Simulation summary

Q: What does PBEsol give for a neutral copper interstitial defect in MnSb<sub>4</sub>Se<sub>7</sub> (space group C2/m) (simulation box of 36 atoms) (remark: not the ground state; doubtful: the moment doesn't fit the electron count, so bands are partly filled on this k-mesh)?
A: The calculated E<sub>LUMO</sub> − E<sub>HOMO</sub> is 0.000 eV.

Task: estimate the r2SCAN result for Cd substituting for Ga in Cu2InGaSe4 (space group I-42m) (1 in 4).
Answer: calculated E<sub>LUMO</sub> − E<sub>HOMO</sub> 0.000 eV

Q: What does evGW0@r2SCAN give for a mercury-on-thallium substitution in TlCsTe (space group P3m1) (1/9 substitution)?
A: The calculated E<sub>LUMO</sub> − E<sub>HOMO</sub> is 1.122 eV.

Task: estimate the LDA result for ordered Si<sub>0.5</sub>Ge<sub>0.1875</sub>Sn<sub>0.3125</sub> (space group P1).
Answer: calculated E<sub>LUMO</sub> − E<sub>HOMO</sub> 0.028 eV

Task: estimate the HLE17 result for a neutral O vacancy (site 2 of 2) in Na5NpO6 (space group C2/m) (36-atom cell).
Answer: calculated E<sub>LUMO</sub> − E<sub>HOMO</sub> 0.000 eV

Task: estimate the PBEsol result for a tin-on-antimony substitution (site 2 of 2) in B<sub>5</sub>P<sub>2</sub>AsSb<sub>2</sub> (space group R3m) (1/6 substitution).
Answer: calculated E<sub>LUMO</sub> − E<sub>HOMO</sub> 0.000 eV

Task: estimate the DD-RSH-CAM result for a neutral Ti vacancy in Zn2TiO4 (space group Imma) (28-atom cell).
Answer: calculated E<sub>LUMO</sub> − E<sub>HOMO</sub> 0.000 eV, cell spin magnetic moment 4 Bohr magnetons and highest spin moment of any atom 0.780 Bohr magnetons

Q: What does PBEsol give for TlRbC<sub>2</sub>O<sub>6</sub> (space group R-3)?
A: The calculated E<sub>LUMO</sub> − E<sub>HOMO</sub> is 1.829 eV.

Task: estimate the r2SCAN result for a titanium-on-silicon substitution in pyrite-type SiN<sub>2</sub> (1/16 substitution).
Answer: calculated E<sub>LUMO</sub> − E<sub>HOMO</sub> 2.190 eV

Q: What does vdW-DF2 give for As substituting for O (site 2 of 2) in Mn3B2O6 (space group Pnnm) (1 in 24) (remark: not the ground state)?
A: The calculated E<sub>LUMO</sub> − E<sub>HOMO</sub> is 0.252 eV.

Task: estimate the HSE06 result for a cobalt-on-titanium substitution in Ruddlesden–Popper Ti<sub>2</sub>Sr<sub>3</sub>O<sub>7</sub> (space group I4/mmm) (1/4 substitution).
Answer: calculated E<sub>LUMO</sub> − E<sub>HOMO</sub> 1.922 eV, cell spin magnetic moment 1 Bohr magnetons and highest spin moment of any atom 0.949 Bohr magnetons

Q: What does PBEsol give for a phosphorus-on-antimony substitution (site 3 of 4) in ordered In<sub>0.6</sub>Al<sub>0.4</sub>As<sub>0.2</sub>Sb<sub>0.8</sub> (space group C2) (1/12 substitution)?
A: The calculated E<sub>LUMO</sub> − E<sub>HOMO</sub> is 0.145 eV.

Q: What does HSE06 give for a cobalt-on-titanium substitution in karrooite (Ti<sub>2</sub>MgO<sub>5</sub>) (space group Cmcm) (1/12 substitution)?
A: The calculated E<sub>LUMO</sub> − E<sub>HOMO</sub> is 2.410 eV, the cell spin magnetic moment is 5 Bohr magnetons and the highest spin moment of any atom is 3.286 Bohr magnetons.

Q: What does PBEsol give for an arsenic-on-silicon substitution in SrSi2-type BaSi<sub>2</sub> (1/16 substitution)?
A: The calculated E<sub>LUMO</sub> − E<sub>HOMO</sub> is 0.000 eV.

Q: What does PBEsol give for a neutral gallium monovacancy (site 4 of 4) in ordered In<sub>0.375</sub>Ga<sub>0.5</sub>Al<sub>0.125</sub>Sb (space group Cm) (simulation box of 48 atoms) (remark: doubtful: the moment doesn't fit the electron count, so bands are partly filled on this k-mesh)?
A: The calculated E<sub>LUMO</sub> − E<sub>HOMO</sub> is 0.000 eV.

Task: estimate the HSE06 result for a silicon-on-antimony substitution (next to 3 Al and 1 Ga) in ordered Ga<sub>0.375</sub>Al<sub>0.625</sub>As<sub>0.75</sub>Sb<sub>0.25</sub> (space group Cm) (1/6 substitution).
Answer: calculated E<sub>LUMO</sub> − E<sub>HOMO</sub> 0.000 eV

Task: estimate the BEEF-vdW result for a germanium-on-gallium substitution in ordered CuGa<sub>0.5</sub>Al<sub>0.5</sub>Te<sub>2</sub> (space group I-4) (1/4 substitution).
Answer: calculated E<sub>LUMO</sub> − E<sub>HOMO</sub> 0.000 eV

Q: What does HSE06 give for an iridium-on-copper substitution (site 2 of 2) in kesterite ZnCu<sub>2</sub>GeTe<sub>4</sub> (1/8 substitution)?
A: The calculated E<sub>LUMO</sub> − E<sub>HOMO</sub> is 0.000 eV.

Task: estimate the r2SCAN+rVV10+SOC result for a lead-on-aluminum substitution in ordered Ga<sub>0.75</sub>Al<sub>0.25</sub>Sb (space group C222<sub>1</sub>) (1/4 substitution).
Answer: calculated E<sub>LUMO</sub> − E<sub>HOMO</sub> 0.000 eV

Task: estimate the PBEsol result for Si substituting for Sb in SrMn2Sb2 (space group P-3m1) (1 in 12).
Answer: calculated E<sub>LUMO</sub> − E<sub>HOMO</sub> 0.000 eV

Q: What does SCAN+rVV10 give for a beryllium-on-gallium substitution in h-GaTe (doped with 25% beryllium)?
A: The calculated E<sub>LUMO</sub> − E<sub>HOMO</sub> is 0.000 eV.

Q: What does LDA give for W substituting for Ag in orthorhombic AgCNS (space group Pnnm) (25% W)?
A: The calculated E<sub>LUMO</sub> − E<sub>HOMO</sub> is 0.000 eV.

Task: estimate the r2SCAN+rVV10 result for P substituting for O (4-fold site) in Ca2SnO4 (space group Pbam) (1 in 16).
Answer: calculated E<sub>LUMO</sub> − E<sub>HOMO</sub> 0.710 eV

Q: What does MS-PBEl give for a phosphorus-on-oxygen substitution (site 2 of 3) in WBa<sub>2</sub>O<sub>3</sub>F<sub>4</sub> (space group Cc) (1/12 substitution)?
A: The calculated E<sub>LUMO</sub> − E<sub>HOMO</sub> is 0.894 eV.

Q: What does BEEF-vdW give for a sodium-on-lithium substitution in Cu<sub>2</sub>Li<sub>2</sub>TeO<sub>6</sub> (space group C2/m) (1/8 substitution)?
A: The calculated E<sub>LUMO</sub> − E<sub>HOMO</sub> is 0.852 eV.

Q: What does PBEsol give for S substituting for Te in Pb4Se3Te (space group Cmmm) (1 in 4)?
A: The calculated E<sub>LUMO</sub> − E<sub>HOMO</sub> is 0.097 eV.

Task: estimate the HSE06 result for a neutral sulfur monovacancy in ordered SnS<sub>0.75</sub>SeTe<sub>0.25</sub> (space group R3m) (simulation box of 24 atoms).
Answer: calculated E<sub>LUMO</sub> − E<sub>HOMO</sub> 0.164 eV

Q: What does DD-r2SCANH give for a bismuth-on-silicon substitution (site 1 of 2) in SiO<sub>2</sub> (space group Ibam) (1/12 substitution)?
A: The calculated E<sub>LUMO</sub> − E<sub>HOMO</sub> is 4.671 eV, the cell spin magnetic moment is 1 Bohr magnetons and the highest spin moment of any atom is 0.300 Bohr magnetons.

Task: estimate the HSE06 result for ordered Sn<sub>0.4375</sub>Si<sub>0.5625</sub> (space group Cm).
Answer: calculated E<sub>LUMO</sub> − E<sub>HOMO</sub> 0.000 eV

Task: estimate the optPBE-vdW result for Si<sub>8</sub>CGe<sub>7</sub> (space group Cm).
Answer: calculated E<sub>LUMO</sub> − E<sub>HOMO</sub> 0.000 eV

Task: estimate the PBEsol result for EuLi<sub>2</sub>GeS<sub>4</sub> (space group I-42m).
Answer: calculated E<sub>LUMO</sub> − E<sub>HOMO</sub> 0.000 eV

Task: estimate the WC result for Al6P5Sb (space group P3m1).
Answer: calculated E<sub>LUMO</sub> − E<sub>HOMO</sub> 0.000 eV